DFT results

zinc orthogermanate [I-42d, #122], (110) face, film 12.6 angstroms in thickness; DFT-PBEsol; E_vac − E_VBM: 7.5 eV
BiSbRuFeO6 [R3, #146]; DFT-PBEsol; total magnetic moment per atom: 0.4 μB/atom
PtCu5 [C2/m, #12], (100) face, film 5.2 angstroms in thickness; DFT (r2SCAN); average nearest-neighbour interatomic distance: 2.493 Å; film thickness (nucleus to nucleus): 3.427 Å; shortest interatomic distance d_min: 2.469 Å
MnSe [P-3m1], neutral O interstitial, 36-atom cell; DFT-PBEsol; maximum host-atom displacement Δr_max: 0.750 Å